{"compound": "Fm-3m Rb2PbCl6(110) on F-43m ZnSe(110)", "method": "r²SCAN+rVV10 with HSE06 band edges", "VBM of Rb2PbCl6 relative to ZnSe [eV]": -1.54, "CBM of Rb2PbCl6 relative to ZnSe [eV]": -1.61}
{"compound": "fcc Cu(100) contact on cubic LaAlO3(100)", "method": "r²SCAN+rVV10 with HSE06 band edges", "remark": "this method failed a lab check: a barrier's change between two metals on one substrate", "electron Schottky barrier [eV]": 1.60, "hole Schottky barrier [eV]": 3.27}
{"compound": "film of tetragonal Sn(110) on tetragonal Ca4As2O(001)", "method": "r²SCAN+rVV10", "remark": "this method failed a lab check: work of separation", "work per unit area to separate the interface into two free surfaces [J/m^2]": 0.725}
{"compound": "single-layer WSi2N4 on an Os(10-10) electrode", "method": "r²SCAN+rVV10", "rigid work of separation [J/m^2]": 0.528, "vertical distance between the monolayer and the surface [angstrom]": 3.00, "work function Φ of the contact [eV]": 5.16, "sheet-induced vacuum level shift [eV]": -1.17}
{"compound": "film of tetragonal TiGa3(001) on tetragonal AgLaOS(001)", "method": "r²SCAN+rVV10", "remark": "this method failed a lab check: work of separation", "work per unit area to separate the interface into two free surfaces [J/m^2]": 1.49}
{"compound": "film of fcc Cu(100) on scheelite-type CaZnF4(001)", "method": "r²SCAN+rVV10", "remark": "this method failed a lab check: work of separation", "work per unit area to separate the interface into two free surfaces [J/m^2]": 0.580}
{"compound": "film of rutile RuO2(101) on hexagonal CaAgAs(10-10)", "method": "r²SCAN+rVV10", "shortest film–substrate distance [angstrom]": 2.14, "interface dipole barrier [eV]": 1.42}
{"compound": "SnHfO4", "space_group": "Cmmm", "method": "r2SCAN", "net magnetic moment μ [μB/atom]": 0.00}